Computed values

According to HSE06, Cs2AgO(NO3) (Pca21, No. 29) has a theoretical lowest direct bandgap of 2.35 eV.
According to r2SCAN, LaTaCuSi (Pmmm, No. 47) has a volume per atom of 20.4 Å³ per atom.
At the r2SCAN level, Sm2MgS4 (Fd-3m, No. 227) shows a G of 25 GPa and an E-modulus of 66 GPa.
At the r2SCAN level, Sc6Ge (C2/m, No. 12) shows a volume per atom of 23.5 Å³ per atom.
At the r2SCAN level, LiAlW2N4 (010) (Pnnm, No. 58) shows an electron work function of 3.37 eV.
At the r2SCAN+rVV10 level, Ni2Cr2Se5 (C2/m, No. 12) shows a crystallographic density D_x of 6.27 g/cm3, a cohesive energy of 4.02 eV atom⁻¹ and a D(E_F) of 0.056 per eV per atom.
According to r2SCAN, CsAg (Pm-3m) has a volume per atom of 43.6 Å³ per atom.
According to r2SCAN, CaPd5C3 (P-3m1) has a volume per atom of 15.0 Å³ per atom.